A-type La₂O₃, substitutional indium impurity at the lanthanum site (InLa) by r²SCAN => Bader charge of the In atom in charge state +2 1.87 e, Bader charge of the In atom in charge state 0 1.83 e, Bader charge of the In atom in charge state -2 0.76 e